* trigonal Bi4Sb2S3 [P-3m1]: HSE06+D3(BJ) calculated band gap 0.73 eV
* SrCaO2 [I41/amd]: MS2 calculated band gap 3.74 eV
* orthorhombic Zr4CN [Cmmm]: optB86b-vdW calculated band gap 0.00 eV
* orthorhombic BaLa2O4 [Cmcm]: HSE06 hybrid DFT calculated band gap 4.04 eV
* tetragonal ScRhAu2 [P4/mmm], +3% strain applied along the [110] axis: DFT-LDA calculated band gap 0.00 eV
* cubic YScAuAg [F-43m]: vdW-DF3-opt1 calculated band gap 0.00 eV
* orthorhombic PdCu5 [Cmmm]: HSE06 hybrid DFT calculated band gap 0.00 eV
* cubic copper nitride, +3% strain applied along the [111] axis: GGA-PBEsol (remark: doubtful: the gap is so narrow that the bands may be crossed or inverted) calculated band gap 0.02 eV [lab value: unstrained Cu3N (Pm-3m): band gap = 1.75 eV]
* tetragonal PbTe2 [I4/mcm], shear strain of +6.75% between the [110] and [001] directions: WC calculated band gap 0.00 eV
* SiPtO4 [I41md]: HSE06 hybrid DFT calculated band gap 3.13 eV
* hexagonal YPt2Al3 [P6/mmm]: TPSS calculated band gap 0.00 eV
* rhombohedral ordered GaP0.5Sb0.5 [R3m], -2.4% (0001) biaxial strain: revPBE0+SOC calculated band gap 0.74 eV
* HfTi3Ir4 [Imm2]: GGA-PBEsol calculated band gap 0.00 eV
* hexagonal Ti3Ni2Zn3 [P-62m], at the lattice parameters of Ti3Ni2Au3: DFT-LDA calculated band gap 0.00 eV
* tetragonal SrAlSi [I41md], at the lattice parameters of SrGaSi: rSCAN calculated band gap 0.00 eV [lab value: unstrained SrAlSi (phase not stated): band gap = 0 eV (a metal, no gap)]
* rutile tin dioxide [P42/mnm], +2% (100) biaxial strain: M08-SO calculated band gap 5.90 eV [lab value: SnO2 (P42/mnm): band gap = 3.5 eV (n-type electrode)]